{"formula": "Bi2Ge3Se6", "sg": "R3m", "xc": "HSE06 with spin–orbit coupling", "Seebeck coefficient along a at zero doping and T = 300 K [μV K⁻¹]": -1, "Seebeck coefficient along a at zero doping and T = 600 K [μV K⁻¹]": -5, "Seebeck coefficient along c at zero doping and T = 300 K [μV K⁻¹]": -13, "Seebeck coefficient along c at zero doping and T = 600 K [μV K⁻¹]": -15, "Seebeck coefficient along c at zero doping and T = 900 K [μV K⁻¹]": -7}
{"formula": "orthorhombic Sr₃In₅", "sg": "Cmcm", "xc": "HSE06 with spin–orbit coupling", "Seebeck coefficient Sb of the undoped material at 600 K [μV K⁻¹]": 7}
{"formula": "triclinic Tl₃SbS₄", "sg": "P1̄", "xc": "r2SCAN with spin–orbit coupling", "Seebeck coefficient α without doping (third most conductive axis, T = 900 K) [μV K⁻¹]": -126}
{"formula": "monoclinic Bi₄Te₃Se₃", "sg": "Cm", "xc": "HSE06 with spin–orbit coupling", "intrinsic Seebeck coefficient at 900 K [μV K⁻¹]": -24}
{"formula": "SrPt4As6", "sg": "C2/c", "xc": "r2SCAN with spin–orbit coupling", "remark": "The undoped crystal's own electrons and holes change the coefficient by 10 μV/K or more up to 10¹⁹ per cm³ at 600 K and up to 10²⁰ at 900 K, and the second set's often at heavier doping and lower temperature too. Those values, of which some even have their sign reversed, hang on the gap, and on giving electrons and holes the same relaxation time. r2SCAN usually makes a gap too narrow. HSE06 gives these bands a gap of 0.49 eV", "intrinsic S at room temperature along the principal axis with the second-largest σ [μV K⁻¹]": 4, "intrinsic S at T = 900 K along the principal axis with the second-largest σ [μV K⁻¹]": 9}
{"formula": "tetragonal Ba₈Bi₄OF₂", "sg": "I4/mmm", "xc": "r2SCAN with spin–orbit coupling", "remark": "The undoped crystal's own electrons and holes change the coefficient by 10 μV/K or more up to 10¹⁹ per cm³ at 300 K, up to 10¹⁹ at 600 K and up to 10²⁰ at 900 K, and the second set's often at heavier doping and lower temperature too. Those values hang on the gap, and on giving electrons and holes the same relaxation time. r2SCAN usually makes a gap too narrow. HSE06 gives these bands a gap of 0.38 eV", "Seebeck coefficient along c at zero doping and T = 300 K [μV K⁻¹]": 169, "Seebeck coefficient along c at zero doping and T = 600 K [μV K⁻¹]": 138, "Seebeck coefficient along c at zero doping and T = 900 K [μV K⁻¹]": 134}
{"formula": "monoclinic Bi₃SeS₃", "sg": "P2₁/m", "xc": "r2SCAN with spin–orbit coupling", "remark": "The undoped crystal's own electrons and holes change the coefficient by 10 μV/K or more up to 10²¹ per cm³ at 300 K, up to 10²¹ at 600 K and up to 10²¹ at 900 K, and the second set's often at heavier doping and lower temperature too. Those values, of which some even have their sign reversed, hang on the overlap, and on giving electrons and holes the same relaxation time. r2SCAN can close a real gap. HSE06 gives these bands no gap", "intrinsic Seebeck coefficient at room temperature [μV K⁻¹]": -2}
{"formula": "orthorhombic CaAu₂SnS₄", "sg": "I222", "xc": "HSE06 with spin–orbit coupling", "Seebeck coefficient Sb of the undoped material at 900 K [μV K⁻¹]": -121}
{"formula": "SiAs4Te7", "sg": "P-3m1", "xc": "HSE06 with spin–orbit coupling", "Seebeck coefficient along a at zero doping and T = 300 K [μV K⁻¹]": -87, "Seebeck coefficient along a at zero doping and T = 600 K [μV K⁻¹]": -86, "Seebeck coefficient along a at zero doping and T = 900 K [μV K⁻¹]": -87, "Seebeck coefficient along c at zero doping and T = 300 K [μV K⁻¹]": 428}
{"formula": "monoclinic Tl₄GeS₄", "sg": "Cc", "xc": "r2SCAN with spin–orbit coupling", "thermoelectric power of the undoped crystal along its lowest-resistivity direction at 900 K [μV K⁻¹]": 35}
{"formula": "sulphotsumoite (Bi₃Te₂S)", "xc": "r2SCAN with spin–orbit coupling", "remark": "The undoped crystal's own electrons and holes change the coefficient by 10 μV/K or more up to 10¹⁹ per cm³ at 300 K, up to 10²⁰ at 600 K and up to 10²⁰ at 900 K, and the second set's often at heavier doping and lower temperature too. Those values hang on the gap, and on giving electrons and holes the same relaxation time. r2SCAN usually makes a gap too narrow. HSE06 gives these bands a gap of 0.04 eV", "intrinsic Seebeck coefficient at 900 K [μV K⁻¹]": 0}
{"formula": "BaCaMgP2", "sg": "Cmc21", "xc": "HSE06 with spin–orbit coupling", "Seebeck coefficient along a at zero doping and T = 600 K [μV K⁻¹]": -994, "Seebeck coefficient Sb of the undoped material at 600 K [μV K⁻¹]": -411, "Seebeck coefficient along c at zero doping and T = 600 K [μV K⁻¹]": 656}
{"formula": "monoclinic Ba₄Bi₃SbO₁₂", "sg": "C2/m", "xc": "r2SCAN with spin–orbit coupling", "remark": "The undoped crystal's own electrons and holes change the coefficient by 10 μV/K or more up to 10¹⁸ per cm³ at 900 K, and the second set's often at heavier doping and lower temperature too. Those values hang on the gap, and on giving electrons and holes the same relaxation time. r2SCAN usually makes a gap too narrow. HSE06 gives these bands a gap of 1.33 eV", "intrinsic Seebeck coefficient at 900 K [μV K⁻¹]": -3}
{"formula": "orthorhombic Ca₃In₂As₄", "sg": "Pnnm", "xc": "r2SCAN with spin–orbit coupling", "remark": "The undoped crystal's own electrons and holes change the coefficient by 10 μV/K or more up to 10¹⁸ per cm³ at 900 K, and the second set's often at heavier doping and lower temperature too. Those values hang on the gap, and on giving electrons and holes the same relaxation time. r2SCAN usually makes a gap too narrow. HSE06 gives these bands a gap of 0.82 eV", "Seebeck coefficient along a at zero doping and T = 300 K [μV K⁻¹]": -46, "Seebeck coefficient Sb of the undoped material at 900 K [μV K⁻¹]": -56}
{"formula": "monoclinic Sr₄Bi₂O", "sg": "P2₁/m", "xc": "r2SCAN with spin–orbit coupling", "remark": "The undoped crystal's own electrons and holes change the coefficient by 10 μV/K or more up to 10¹⁹ per cm³ at 600 K and up to 10²⁰ at 900 K, and the second set's often at heavier doping and lower temperature too. Those values, of which some even have their sign reversed, hang on the gap, and on giving electrons and holes the same relaxation time. r2SCAN usually makes a gap too narrow. HSE06 gives these bands a gap of 0.14 eV", "Seebeck coefficient α without doping (third most conductive axis, T = 600 K) [μV K⁻¹]": 8}
{"formula": "Bi3W2SbO12", "sg": "P1", "xc": "r2SCAN with spin–orbit coupling", "intrinsic Seebeck coefficient at 900 K [μV K⁻¹]": -895}
{"formula": "monoclinic BaSrTiSe₄", "sg": "P2₁/m", "xc": "r2SCAN with spin–orbit coupling", "thermoelectric power of the undoped crystal along its lowest-resistivity direction at 900 K [μV K⁻¹]": 749, "intrinsic S at T = 900 K along the principal axis with the second-largest σ [μV K⁻¹]": -555, "Seebeck coefficient α without doping (third most conductive axis, T = 900 K) [μV K⁻¹]": 150}
{"formula": "BiInO4", "sg": "P2/c", "xc": "HSE06 with spin–orbit coupling", "intrinsic Seebeck coefficient at 900 K [μV K⁻¹]": -548}
{"formula": "trigonal AsTe", "sg": "P3̄m1", "xc": "r2SCAN with spin–orbit coupling", "remark": "The undoped crystal's own electrons and holes change the coefficient by 10 μV/K or more up to 10¹⁹ per cm³ at 300 K, up to 10²⁰ at 600 K and up to 10²⁰ at 900 K, and the second set's often at heavier doping and lower temperature too. Those values, of which some even have their sign reversed, hang on the overlap, and on giving electrons and holes the same relaxation time. r2SCAN can close a real gap", "Seebeck coefficient along a at zero doping and T = 300 K [μV K⁻¹]": -38, "Seebeck coefficient along a at zero doping and T = 600 K [μV K⁻¹]": -26, "Seebeck coefficient along a at zero doping and T = 900 K [μV K⁻¹]": -40, "Seebeck coefficient along c at zero doping and T = 300 K [μV K⁻¹]": -55, "Seebeck coefficient along c at zero doping and T = 600 K [μV K⁻¹]": -13}
{"formula": "orthorhombic CaBi₂O₅", "sg": "Cmcm", "xc": "r2SCAN with spin–orbit coupling", "remark": "The undoped crystal's own electrons and holes change the coefficient by 10 μV/K or more up to 10²¹ per cm³ at 300 K, up to 10²¹ at 600 K and up to 10²¹ at 900 K, and the second set's often at heavier doping and lower temperature too. Those values, of which some even have their sign reversed, hang on the overlap, and on giving electrons and holes the same relaxation time. r2SCAN can close a real gap. HSE06 gives these bands no gap", "Seebeck coefficient along c at zero doping and T = 300 K [μV K⁻¹]": -5}
{"formula": "orthorhombic Ba₂Sn", "sg": "Pnma", "xc": "r2SCAN with spin–orbit coupling", "remark": "The undoped crystal's own electrons and holes change the coefficient by 10 μV/K or more up to 10¹⁹ per cm³ at 600 K and up to 10²⁰ at 900 K, and the second set's often at heavier doping and lower temperature too. Those values, of which some even have their sign reversed, hang on the gap, and on giving electrons and holes the same relaxation time. r2SCAN usually makes a gap too narrow. HSE06 gives these bands a gap of 0.38 eV", "Seebeck coefficient along c at zero doping and T = 900 K [μV K⁻¹]": -131}
{"formula": "tetragonal Zr₂RuPtSb₂", "sg": "I4̄2d", "xc": "r2SCAN with spin–orbit coupling", "remark": "The undoped crystal's own electrons and holes change the coefficient by 10 μV/K or more up to 10¹⁸ per cm³ at 900 K, and the second set's often at heavier doping and lower temperature too. Those values hang on the gap, and on giving electrons and holes the same relaxation time. HSE06 gives these bands a gap of 1.59 eV", "Seebeck coefficient along a at zero doping and T = 600 K [μV K⁻¹]": 118}
{"formula": "Zr6O11", "sg": "Pmm2", "xc": "r2SCAN with spin–orbit coupling", "remark": "The undoped crystal's own electrons and holes change the coefficient by 10 μV/K or more up to 10¹⁸ per cm³ at 600 K and up to 10¹⁹ at 900 K, and the second set's often at heavier doping and lower temperature too. Those values hang on the gap, and on giving electrons and holes the same relaxation time. r2SCAN usually makes a gap too narrow. HSE06 gives these bands a gap of 1.15 eV", "intrinsic Seebeck coefficient at room temperature [μV K⁻¹]": -2, "intrinsic Seebeck coefficient at 900 K [μV K⁻¹]": -8}
{"formula": "orthorhombic lanthanum disulphide (LaS₂)", "sg": "Pnma", "xc": "r2SCAN with spin–orbit coupling", "remark": "The undoped crystal's own electrons and holes change the coefficient by 10 μV/K or more up to 10¹⁸ per cm³ at 900 K, and the second set's often at heavier doping and lower temperature too. Those values hang on the gap, and on giving electrons and holes the same relaxation time. r2SCAN usually makes a gap too narrow. HSE06 gives these bands a gap of 1.30 eV", "Seebeck coefficient along a at zero doping and T = 600 K [μV K⁻¹]": -4, "Seebeck coefficient along a at zero doping and T = 900 K [μV K⁻¹]": 0}
{"formula": "CaCuScSeS2", "sg": "Cmcm", "xc": "r2SCAN with spin–orbit coupling", "remark": "The undoped crystal's own electrons and holes change the coefficient by 10 μV/K or more up to 10¹⁸ per cm³ at 900 K, and the second set's often at heavier doping and lower temperature too. Those values hang on the gap, and on giving electrons and holes the same relaxation time. r2SCAN usually makes a gap too narrow. HSE06 gives these bands a gap of 1.64 eV", "intrinsic Seebeck coefficient at 900 K [μV K⁻¹]": 9}
{"formula": "BaSrTe4", "sg": "P4/nbm", "xc": "r2SCAN with spin–orbit coupling", "remark": "The undoped crystal's own electrons and holes change the coefficient by 10 μV/K or more up to 10¹⁸ per cm³ at 600 K and up to 10¹⁹ at 900 K, and the second set's often at heavier doping and lower temperature too. Those values hang on the gap, and on giving electrons and holes the same relaxation time. r2SCAN usually makes a gap too narrow. HSE06 gives these bands a gap of 0.94 eV", "intrinsic Seebeck coefficient at room temperature [μV K⁻¹]": -15}
{"formula": "Sn5TeSe4", "sg": "C2/m", "xc": "r2SCAN with spin–orbit coupling", "remark": "The undoped crystal's own electrons and holes change the coefficient by 10 μV/K or more up to 10¹⁸ per cm³ at 300 K, up to 10¹⁹ at 600 K and up to 10²⁰ at 900 K, and the second set's often at heavier doping and lower temperature too. Those values, of which some even have their sign reversed, hang on the gap, and on giving electrons and holes the same relaxation time. r2SCAN usually makes a gap too narrow. HSE06 gives these bands a gap of 0.14 eV", "thermoelectric power of the undoped crystal along its lowest-resistivity direction at 900 K [μV K⁻¹]": 3, "intrinsic S at T = 600 K along the principal axis with the second-largest σ [μV K⁻¹]": -18, "intrinsic S at T = 900 K along the principal axis with the second-largest σ [μV K⁻¹]": 5}
{"formula": "monoclinic Sn₄TeS₃", "sg": "Pm", "xc": "HSE06 with spin–orbit coupling", "Seebeck coefficient α without doping (third most conductive axis, T = 300 K) [μV K⁻¹]": -1110}
{"formula": "orthorhombic SrY₂S₄", "sg": "Cmcm", "xc": "r2SCAN with spin–orbit coupling", "Seebeck coefficient along c at zero doping and T = 900 K [μV K⁻¹]": 173}
{"formula": "orthorhombic Bi₃InO₇", "sg": "C222₁", "xc": "r2SCAN with spin–orbit coupling", "remark": "The undoped crystal's own electrons and holes change the coefficient by 10 μV/K or more up to 10¹⁹ per cm³ at 300 K, up to 10²⁰ at 600 K and up to 10²¹ at 900 K, and the second set's often at heavier doping and lower temperature too. Those values hang on the gap, and on giving electrons and holes the same relaxation time. r2SCAN usually makes a gap too narrow. HSE06 gives these bands a gap of 0.39 eV", "Seebeck coefficient along a at zero doping and T = 300 K [μV K⁻¹]": -301, "Seebeck coefficient along a at zero doping and T = 600 K [μV K⁻¹]": -121, "Seebeck coefficient Sb of the undoped material at room temperature [μV K⁻¹]": -50}
{"formula": "monoclinic YAgSn₂Se₄", "sg": "P2/m", "xc": "r2SCAN with spin–orbit coupling", "remark": "The undoped crystal's own electrons and holes change the coefficient by 10 μV/K or more up to 10¹⁸ per cm³ at 600 K and up to 10¹⁹ at 900 K, and the second set's often at heavier doping and lower temperature too. Those values hang on the gap, and on giving electrons and holes the same relaxation time. r2SCAN usually makes a gap too narrow. HSE06 gives these bands a gap of 0.90 eV", "intrinsic Seebeck coefficient at room temperature [μV K⁻¹]": 77}
{"formula": "tetradymite Bi₂Te₂S", "xc": "HSE06 with spin–orbit coupling", "intrinsic Seebeck coefficient at 600 K [μV K⁻¹]": -79, "intrinsic Seebeck coefficient at 900 K [μV K⁻¹]": -48}